Simulation summary

PET-MAD-S 1.6+D3(BJ) (machine-learned potential) predicts that SrTiV2O8 (C2/m) has a shear modulus (VRH average) of 36.93 GPa, a VRH-averaged elastic modulus E of 92.65 GPa, a ΔE (vs. P-3m1 phase) of -11.55 meV/atom, a Poisson's ratio (Hill) of 0.254, an isotropic aggregate VP of 5.586 km s⁻¹ and a vt (polycrystal) of 3.206 km s⁻¹.